Computed values

compound; system; method; remark; Δ‡G at 25 °C (greatest increase from the reactants or any preceding local minimum) [kJ/mol]; base-10 logarithm of the per-bond Eyring rate in s⁻¹ at 25 °C and an etchant concentration of 1 mol L⁻¹
aqueous cleavage of the Ge-Ge bond of GeH-Ge at a corner of a ten-atom cage cut from germanium and capped with H, as on a (111) face (a cluster model of germanium) by HF; dissociative reaction path, 1 M etchant, 3 added explicit waters; LC-ωPBE-D3(BJ)/SMD//B3LYP-D4; "this method missed its lab check; ωB97M-V's barriers for Ge and SiGe are far above those from measured etch rates"; 178.7; -18.5